Calculated properties

crystal & symmetry & case & functional & remark & result & measured \\
\hline
KCrS2 & R-3m & - & DFT-r2SCAN & - & a 3.648 Å; lattice constant c 21.25 Å & a = 3.618, c = 21.16 Å (α-NaFeO2 type, hexagonal axes) \\
Hf2TiS6 & C2/m & sheet, 2 layers & rSCAN & - & direction-averaged hole mass m$_{h}$ (harmonic mean) 0.241 m_0 & - \\
Pt$_{5}$Rh$_{3}$ & I4/mmm & neutral point defect $\mathrm{V_{Rh}}$ (next to 10 Pt and 2 Rh), 32-site supercell & DFT-PBEsol & - & average outward relaxation of the first-neighbor shell around the defect -0.039 Å; largest atomic shift in the host crystal 0.053 Å & - \\
Al2SeS & - & sheet & DFT-PBE & - & calculated largest spacing between adjacent energy levels near the Fermi level 2.041 eV; calculated energy gap between occupied and unoccupied states 2.041 eV & - \\
HfSn$_{3}$Se$_{8}$ & P-3m1 & - & DFT (LDA) & doubtful: it includes the strain energy of another functional's geometry & energy of mixing ΔE$_{mix}$ (reference states: SnSe$_{2}$ and HfSe$_{2}$, both in space group P-3m1) 50.01 meV atom⁻¹ & - \\
PbZnPF & P4/nmm & (100) surface, 7.9 Å film & DFT-PBE & - & E$_{vac}$ − E$_{VBM}$ 4.7 eV & - \\
palladium (Pd) & Fd-3m & (001) facet, slab thickness = 4.8 Å & DFT-PBEsol & - & density of states within about 0.2 eV of the Fermi energy 1.948 states/eV per atom & - \\
1T-platinum(IV) selenide & P-3m1 & neutral point defect $\mathrm{V_{Se}}$, in-plane strain: +1.6% biaxial, plane: (0001), cell size: 27 atoms, μ_Pt at the Pt-rich limit & PBE+D3(BJ) & doubtful & energy of formation 1.9 eV & - \\
vanadium(III) nitride (VN) & P6$_{3}$mc & (11-20) facet, slab thickness = 5.9 Å & BLYP & - & γ$_{surf}$ 1.2 J m⁻² & - \\
B2 MgAu & - & neutral point defect $\mathrm{Au_{Mg}}$, Mg-rich environment, 32 atoms per supercell & DFT-PBE & - & energy of formation 2.1 eV & - \\
(001)-oriented rutile hafnium dioxide surface & - & slab thickness = 6.4 Å & CHGNet 0.3.0 (machine-learned potential) & - & γ$_{surf}$ 1.3 J m⁻² & - \\
(010)-oriented PtPd$_{2}$Hg surface & C2/m & slab thickness = 5.8 Å & DFT-PBE & - & γ$_{surf}$ 1.3 J m⁻² & - \\